Simulation summary

LaYAg3Zn (Cm), +2% biaxial strain in the (100) plane
functional: r²SCAN
density of states within about 0.2 eV of the Fermi energy: 0.711 states/eV per atom
energy relative to the unstrained structure: 4.362 meV per atom
average in-plane stress (σxx + σyy)/2 (tensile > 0): 1.467 GPa

rhombohedral Cd3SnSeTe3 (No. 160), at the lattice parameters of Mg3SnSeTe3
functional: LDA
density of states within about 0.2 eV of the Fermi energy: 0.180 states/eV per atom

orthorhombic Zr4Ti2BSb2 (No. 38), +2% isotropic strain within the (100) plane
functional: GGA-PBEsol
density of states within about 0.2 eV of the Fermi energy: 0.440 states/eV per atom
energy relative to the unstrained structure: 9.899 meV per atom
average in-plane stress (σxx + σyy)/2 (tensile > 0): 4.258 GPa

tetragonal NbIrCuAl (No. 131)
functional: PBEsol+SOC
density of states within about 0.2 eV of the Fermi energy: 0.546 states/eV per atom

tetragonal Zr2MnZn (No. 123), under 7.5 GPa
functional: HSE
density of states within about 0.2 eV of the Fermi energy: 0.589 states/eV per atom
mean carrier speed at the Fermi energy: 3.862 10⁵ m/s

rhombohedral Pd6Se (No. 166)
functional: GGA-PBEsol
density of states within about 0.2 eV of the Fermi energy: 0.776 states/eV per atom
single-crystal elastic constant C11: 262.6 GPa
single-crystal elastic constant C12: 169.3 GPa
single-crystal elastic constant C13: 117.8 GPa
single-crystal elastic constant C33: 307.8 GPa
single-crystal elastic constant C44: 26.09 GPa

monoclinic TiMnAu6 (No. 12)
functional: GGA-PBEsol
density of states within about 0.2 eV of the Fermi energy: 0.538 states/eV per atom
spin polarization near the Fermi level: -12.63 %
Voigt–Reuss–Hill shear modulus: 44.05 GPa
E_Hill: 121.5 GPa
largest local spin magnetic moment μ_spin: 4.107 Bohr magnetons
ν (Hill average): 0.379

tetragonal ScAuPb5 (No. 123)
functional: r²SCAN+SOC
density of states within about 0.2 eV of the Fermi energy: 0.669 states/eV per atom

monoclinic Pd3RuTe6 (No. 8)
functional: r²SCAN
density of states within about 0.2 eV of the Fermi energy: 0.508 states/eV per atom

monoclinic HfMo3N4 (No. 12), uniaxial ε_[001] = -3%, ε⊥ = 0
functional: r²SCAN
density of states within about 0.2 eV of the Fermi energy: 0.322 states/eV per atom
energy relative to the unstrained structure: 16.36 meV per atom
longitudinal stress in uniaxial tension (+) or compression (−): -16.92 GPa

trigonal AlIn2N2P (No. 156), [11-20], [1-100] shear strain component = +1.12%
functional: GGA-PBEsol
density of states within about 0.2 eV of the Fermi energy: 0.123 states/eV per atom
energy relative to the unstrained structure: 0.279 meV per atom
shear stress σs: 0.478 GPa

Zr2SC MAX phase (P63/mmc)
functional: LDA
density of states within about 0.2 eV of the Fermi energy: 0.198 states/eV per atom